With LAK on r2SCAN geometries, we obtain for an O atom (bonded to 2 In and 2 Zn; 3.33 Å from the defect) at an O vacancy holding one H (charge -1; as H on metal; the missing O was bonded to 2 In and 2 Ga; nearest metals Ga at 2.1 Å, In at 2.4 Å, Ga at 2.4 Å, In at 2.8 Å and In at 3.2 Å) in a-InGaZnO4 (cooling rate 270 K/ps) (remark: such values missed their lab check; a learned potential made the glass; it may ionize in a larger cell; metals trap two of the electrons, and in HSE06 such forms are almost never as stable as charge +1; includes a lasting rearrangement of the glass) a quadrupole coupling C_Q of ¹⁷O of -3.07 MHz.